DFT results

[r2SCAN] GeSi₆C (space group Amm2, No. 38), substitutional P impurity at the Si site (PSi) (next to 1 C), 1/24 substitution: substitution energy = 0.3 eV
[PBEsol+D3(BJ)] Al₆C₃N₂ (space group R3̄m, No. 166), substitutional Si impurity at the C site (SiC) (4-fold site), 1/12 substitution (remark: doubtful: it includes the strain energy of another functional's geometry): substitution energy = 4.3 eV
[r2SCAN] cubic spinel ZnGa₂O₄, substitutional Pb impurity at the Ga site (PbGa), 1/8 substitution: substitution energy = 4.8 eV
[r2SCAN] YMnCo₄ (space group F4̄3m, No. 216), substitutional Re impurity at the Mn site (ReMn), 1/4 substitution: substitution energy = 1.6 eV
[r2SCAN] Ta₇NbN₄ (space group P3m1, No. 156), substitutional C impurity at the N site (CN) (site 4 of 4), 1/16 substitution: substitution energy = 0.4 eV
[PBEsol] In2Ga4As5Sb (space group Pm), Si substituting for Ga (site 1 of 4), 1 in 8 (remark: doubtful): substitution energy = 1.1 eV
[PBEsol] Ti₄GaC₂Se (space group P6̄m2, No. 187), substitutional vanadium impurity at the Ti site (site 2 of 2), 1/16 substitution: substitution energy = 0.6 eV
[HSE06] delafossite CuInO₂ (space group R3̄m, No. 166), substitutional Ni impurity at the In site (NiIn), 1/7 substitution (remark: doubtful: it includes the strain energy of another functional's geometry): substitution energy = 1.5 eV